Computed values

Compound, Symmetry, System, Theory, Remark, log₁₀ solubility of Cl (Cl/host atomic ratio) at 100 °C, log₁₀ solubility of Cl (Cl/host atomic ratio) at 400 °C, log₁₀ solubility of Cl (Cl/host atomic ratio) at 800 °C
Ti5Si3, "P63/mcm, no. 193", "point defect Cl_i, HCl and H2 partial pressures of 1 bar each, compound formation neglected", PBEsol on rescaled r2SCAN geometries, "not checked against measurements; beyond the dilute limit, so only a formal value", 7.9, 1.7, -1.1
HfC, "Fm-3m, no. 225", "point defect Cl_i, Cl kicks out one C and occupies its site, HCl and H2 partial pressures of 1 bar each, neglecting compound formation", PBEsol on rescaled r2SCAN geometries, not checked against measurements, -74.3, -43.1, -28.5
TiB2, "P6/mmm, no. 191", "point defect Cl_i, at 1 bar Cl2, assuming no compound formation", PBEsol on rescaled r2SCAN geometries, not checked against measurements, -160.8, -91.5, -59.3
VN, "P-6m2, no. 187", "point defect Cl_i, Cl kicks out one N and occupies its site, HCl and H2 partial pressures of 1 bar each, neglecting compound formation", RPBE on rescaled r2SCAN geometries, "not checked against measurements; the lowest interstitial has a host atom off its site, which may take a high barrier to reach; in the undisturbed crystal it would dissolve less, bind to vacancies much more strongly and perhaps move faster; the small cell strains the interstitial, raising its energy", -131.2, -75.0, -48.9
HfN, Fm-3m, "interstitial Cl, Cl takes a site of N and pushes that atom out, under 1 bar of Cl2, if no compound forms", r2SCAN, "not checked against measurements; the small cell strains the interstitial, raising its energy", -104.2, -59.7, -39.0
MoSi2, "I4/mmm, no. 139", "point defect Cl_i, at 1 bar Cl2, assuming no compound formation", r2SCAN, not checked against measurements, -116.5, -66.4, -43.1